Q: What does HSE06 give for orthorhombic N3S4Cl (space group Cmcm)?
A: The computed min. direct gap is 2.50 eV.

Q: What does HSE06 give for ZrTcO4 (space group P2/c)?
A: The computed min. direct gap is 3.20 eV.

Q: What does r2SCAN+rVV10 give for triclinic SnSe3 (space group P1)?
A: The computed min. direct gap is 0.29 eV.

Task: estimate the r²SCAN result for orthorhombic CuHf2O5 (space group P212121).
Answer: computed min. direct gap 1.73 eV